tetragonal Hf0.5Zr0.5O2:Ce (P42/nmc, Ce at 6.25% of cations), polar-phase (001) in-plane lattice, ε_∥ = -1%, this phase in its lowest-energy epitaxial orientation, single quasirandom Hf15Zr15Ce2O64 supercell by r2SCAN+rVV10 (remark: this method missed its lab check) => relative energy (polar Pca2_1 film = 0) 41.2 meV per formula unit
polar Pca2₁ phase of Hf0.5Zr0.5O2 with 3.12 cat.% Mg and compensating vacancies on 1.56% of O sites, polar-phase (111) in-plane lattice, ε_∥ = -1%, this phase in its lowest-energy epitaxial orientation, single quasirandom Zr16Hf15MgO63 supercell by HSE06 on r2SCAN+rVV10 geometries (remark: not checked against measurements) => relative energy (polar Pca2_1 film = 0) 0.0 meV per formula unit